Simulation summary

G0W0@ωB97X-D3(BJ)//ωB97X-D3(BJ) predicts that gaseous (CH2SiH3)2 (name: 1,4-disilabutane) (remark: not checked against measurements) has an IE of occupied level 10, numbered from the top with degenerate levels merged of 20.7 eV and an IE of occupied level 11, numbered from the top with degenerate levels merged of 24.3 eV. G0W0@ωB97X-D3(BJ)//ωB97X-D3(BJ) predicts that gaseous CF3CF2CH3 (name: 1,1,1,2,2-pentafluoropropane) (remark: not checked against measurements) has an IE of occupied level 10, numbered from the top with degenerate levels merged of 20.9 eV, an IE of occupied level 11, numbered from the top with degenerate levels merged of 22.5 eV, an IE of occupied level 12, numbered from the top with degenerate levels merged of 24.5 eV, an IE of occupied level 13, numbered from the top with degenerate levels merged of 26.5 eV, an IE of occupied level 14, numbered from the top with degenerate levels merged of 38.4 eV and an IE of occupied level 15, numbered from the top with degenerate levels merged of 38.9 eV.